First-principles data

With optB88-vdW//rev-vdW-DF2, we obtain for the reaction MoF6* + H* → MoF5* + HF* on Mo(110) (remark: this method puts whole depositions too far uphill; an adsorbed state has a lower form, perhaps behind a barrier) a ΔE of reaction with adsorbates at infinite separation of -0.08 eV.

With RPBE, we obtain for tetragonal tungsten silicide (I4/mmm) (C11b crystal, compressed along [001], cell otherwise free to relax) a true stress in compression at 12% strain of 95.5 GPa, a true stress in compression at 14% strain of 116.2 GPa and a true stress in compression at 16% strain of 133.2 GPa.

Calculations on the O-site N dopant in low-density a-InGaZnO4 (4.75 g/cc) (threefold O site in the pristine host, with Ga at 1.82 Å and In at 2.07 and 2.17 Å) with DFT-HSE06 (remark: a learned potential made the glass; not checked against measurements, and a related check on crystals missed; a single hole may be bound too weakly; one site in one model) yield a defect correlation energy U_eff of 1.24 eV.

Calculations on aq. Cl2 oxidation of GeH2(SiH3)-SiH3 (Ge-Si bond, SiGe cluster model) (concerted oxidation with 3 additional explicit waters, etchant concentration 1 mol L⁻¹) with r2SCAN-D4/SMD//B3LYP-D4 (remark: this method missed its lab check; the change with temperature is unreliable; ωB97M-V's barriers for Ge and SiGe are far above those from measured etch rates) yield a log10 of the reaction rate per bond in 1/s from the Eyring equation at 80 °C with 1 M etchant of 1.2.

With DFT (LDA), we obtain for nonpolar Pbcn HfO2 with cation-site fractions of 12.5% Ta and 3.12% compensating vacancies (fully relaxed, single Hf27Ta4O64 SQS) (remark: not checked against measurements) a calculated E_gap (counting any defect levels) of 4.10 eV.

Calculations on an isolated neutral P–Kr atom pair (positive sign corresponds to δ+ on Kr, lowest electronic state obtained) with scalar-relativistic r2SCAN yield a net electric dipole at a pair distance of 1.8 Å of 3.77 D, a net electric dipole at a pair distance of 2 Å of 3.53 D, a net electric dipole at a pair distance of 2.2 Å of 3.16 D, a net electric dipole at a pair distance of 2.4 Å of 1.82 D, a net electric dipole at a pair distance of 2.6 Å of 1.32 D and a net electric dipole at a pair distance of 2.8 Å of 0.90 D.

With RPBE//r2SCAN+rVV10, we obtain for the reaction OH* + EtSH → SEt* + H2O (surface group's replacement) on hydroxylated α-Al2O3(0001), with 15.3 bridging OH per nm² (1.37 nm² cell) (remark: not checked against measurements; a lower path may exist; the product isn't quite the equation's) an activation energy from the adsorbed state of 2.63 eV, an apparent barrier referenced to separated reactants of 2.79 eV, an activation energy of the reverse reaction starting from the adsorbed products of 1.13 eV and an overall energy barrier including desorption (largest rise from any state to a later one) of 2.79 eV.

With r2SCAN + Landauer transport, we obtain for interstitial O solute atom at the Σ27 asymmetric grain boundary of bcc W, (1 -4 1)/(-11 -4 5), 35.4° (88 sites prescreened with a machine-learned potential, this one at rank 29 from the most stable, 0.78 solute atoms per square nanometre) (remark: this method missed its lab check on pure metals' clean boundaries; the solute changed the boundary's structure) an increase in resistance-area product over the clean boundary of 0.075 fΩ m², an area-normalized resistance of 1.53 fΩ m², a mean electron reflectivity seen from the (1 -4 1) grain of 57.2 %, a mean electron reflectivity seen from the (-11 -4 5) grain of 56.2 % and a Landauer–Büttiker conductance per unit area of 0.3710 ×10¹⁵ S/m².